DFT results

We ran PET-MAD-S 1.6 (machine-learned potential) on wurtzite ZnSe in P63mc and found that its E_form is -0.87 eV/atom. In the lab, ZnSe (F-43m) shows a formation enthalpy of -163 kJ/mol, or -0.8447 eV/atom (298 K).